[PBE0-D3(BJ)//ωB97X-D3(BJ)] the gas-phase insertion VCl4 + SiH2 → V(SiH2Cl)Cl3 (remark: the same calculation in ωB97M-V missed its lab check on transition metals' reaction enthalpies): reaction enthalpy at 298 K = -226.5 kJ/mol
[ωB97M-V//PBE0-D3(BJ)] the gas-phase reaction ZnH(NMe2) → ZnH2 + MeN=CH2 (remark: not checked against measurements): reaction enthalpy at 298 K = 102.5 kJ/mol, Gibbs energy of reaction at 298 K and 1 bar = 61 kJ/mol, Gibbs energy of reaction at 500 K and 1 bar = 33 kJ/mol, Gibbs energy of reaction at 700 K and 1 bar = 5 kJ/mol
[ωB97M(2)//PBE0-D3(BJ)] gas-phase reaction Zr(NMe2)3(OiPr) → Zr(NMe2)3(OH) + propene (remark: not checked against measurements): reaction enthalpy at 298 K = 72.8 kJ/mol
[rev-vdW-DF2//PBE0-D3(BJ)] gas-phase reaction CH2C(NH2)NH2 → CH2CNH + NH3 (remark: not checked against measurements): reaction enthalpy at 298 K = 90.7 kJ/mol
[PW6B95-D3(BJ)//ωB97X-D3(BJ)] gas-phase ligand exchange Co(acac)2 + BH3 → CoH(acac) + BH2OC(CH3)(CHC(CH3)(O)), acac: acetylacetonate (remark: not checked against measurements): reaction enthalpy at 298 K = 8.4 kJ/mol
[CCSD(T)//PBE0-D3(BJ)] gas-phase reaction AlEt2Cl + HF → AlEtFCl + C2H6: reaction enthalpy at 298 K = -192.0 kJ/mol
[CCSD(T)//PBE0-D3(BJ)] gas-phase reaction Al(NMe2)3 + NH3 → Al(NH2)(NMe2)2 + HNMe2 (remark: not checked against measurements): reaction enthalpy at 298 K = -1.2 kJ/mol
[PBE0-D3(BJ)] the gas-phase reaction SbMe3 + HF → SbMe2F + CH4 (remark: not checked against measurements): reaction enthalpy at 298 K = -76.8 kJ/mol, reaction entropy at 298 K and 1 bar = 7 J/(mol K)
[ωB97M-V//ωB97X-D3(BJ)] gas-phase formation of MoHI₃ and SiH₃SiH₂I from MoI₄ and Si₂H₆ via ligand exchange (remark: not checked against measurements): reaction enthalpy at 298 K = 39.4 kJ/mol, Gibbs energy of reaction at 100 °C and 1 bar = 24.4 kJ/mol, Gibbs energy of reaction at 200 °C and 1 bar = 19.8 kJ/mol, Gibbs energy of reaction at 300 °C and 1 bar = 15.0 kJ/mol, Gibbs energy of reaction at 400 °C and 1 bar = 10.1 kJ/mol
[r²SCAN-D4//PBE0-D3(BJ)] gas-phase reaction Sn(OMe)2 → SnH(OMe) + HCHO (remark: not checked against measurements): reaction enthalpy at 298 K = 184.6 kJ/mol
[ωB97M(2)//PBE0-D3(BJ)] gas-phase reaction As(NHtBu)3 → As(NH2)(NHtBu)2 + Me2C=CH2 (remark: not checked against measurements): reaction enthalpy at 298 K = 72.1 kJ/mol
[PBE0-D3(BJ)] gas-phase reaction SnH3Et → SnH4 + C2H4 (remark: not checked against measurements): reaction enthalpy at 298 K = 117.1 kJ/mol, reaction entropy at 298 K and 1 bar = 123 J/(mol K)
[PBE0-D3(BJ)//ωB97X-D3(BJ)] oxidative addition RhH(CO)₃(g) + SiH₂Cl₂(g) → RhH(SiH₂Cl)Cl(CO)₃(g) (remark: the same calculation in ωB97M-V missed its lab check on transition metals' reaction enthalpies): reaction enthalpy at 298 K = 6.5 kJ/mol
[r²SCAN-D4//ωB97X-D3(BJ)] the gas-phase ligand exchange TaF5 + Al(C2H5)3 → Ta(C2H5)F4 + Al(C2H5)2F (remark: not checked against measurements): reaction enthalpy at 298 K = -40.3 kJ/mol
[r²SCAN+rVV10//PBE0-D3(BJ)] the gas-phase reaction RuI3 → RuI2 + I (remark: not checked against measurements; spin-orbit coupling is treated only roughly): reaction enthalpy at 298 K = 198.0 kJ/mol
[PW6B95-D3(BJ)//ωB97X-D3(BJ)] gas-phase reaction Ru(tmm)(CO)2 + Si(OOH)(OSiH3)3 → RuH(OOSi(OSiH3)3)(tmm)(CO)2, second reactant: a molecular model of a hydroperoxide; surface modeled: silica; tmm: trimethylenemethane (remark: not checked against measurements; the pair has a much lower bound form, so the molecule may stay on the site instead; a species has a lower, rearranged form): reaction enthalpy at 298 K = 17.3 kJ/mol
[CCSD(T)//PBE0-D3(BJ)] gas-phase reaction Sb(vinyl)3 → SbH(vinyl)2 + C2H2 (remark: not checked against measurements): reaction enthalpy at 298 K = 155.0 kJ/mol
[ωB97M-V//ωB97X-D3(BJ)] gas-phase silylation reaction WF₆ + Si₂H₆ → W(SiH₃)F₅ + SiH₃F (remark: not checked against measurements): reaction enthalpy at 298 K = 29.2 kJ/mol, Gibbs energy of reaction at 100 °C and 1 bar = 17.9 kJ/mol, Gibbs energy of reaction at 200 °C and 1 bar = 15.5 kJ/mol, Gibbs energy of reaction at 300 °C and 1 bar = 13.4 kJ/mol, Gibbs energy of reaction at 400 °C and 1 bar = 11.3 kJ/mol
[ωB97M-V//PBE0-D3(BJ)] the gas-phase reaction cyclo[C(CHCH2)CHCHCHCHCH] → cyclo[C(CHCH)CHCHCHCHCH] + H (remark: not checked against measurements): reaction enthalpy at 298 K = 464.6 kJ/mol
[optB88-vdW//PBE0-D3(BJ)] gas-phase reaction Al(N(CH3)2)(C2H5)2 → Al(N(CH3)2)(C2H5)(CH2) + CH3 (remark: not checked against measurements): reaction enthalpy at 298 K = 327.9 kJ/mol
[PBE0-D3(BJ)//ωB97X-D3(BJ)] gas-phase ligand substitution of WCl₅ with SiH₃N(CH₃)₂, giving W(N(CH₃)₂)Cl₄ and releasing SiH₃Cl (remark: not checked against measurements; strong spin-orbit coupling is left out): reaction enthalpy at 298 K = -70.2 kJ/mol
[PBE0-D3(BJ)] gas-phase reaction PdCp(allyl) + H2O → Pd(allyl)(OH) + CpH (remark: not checked against measurements): reaction enthalpy at 298 K = 133.0 kJ/mol, reaction entropy at 298 K and 1 bar = 32 J/(mol K)
[PBE0-D3(BJ)//ωB97X-D3(BJ)] insertion channel of the gas-phase SiCl₂ + MoCl₄ reaction leading to Mo(SiCl₃)Cl₃ (remark: the same calculation in ωB97M-V missed its lab check on transition metals' reaction enthalpies): reaction enthalpy at 298 K = -173.5 kJ/mol
[CCSD(T)//ωB97X-D3(BJ)] MoOCl₂ + HCl abstraction channel of the gas-phase H + MoOCl₃ reaction (remark: the same calculation in ωB97M-V missed its lab check on transition metals' reaction enthalpies): reaction enthalpy at 298 K = -113.2 kJ/mol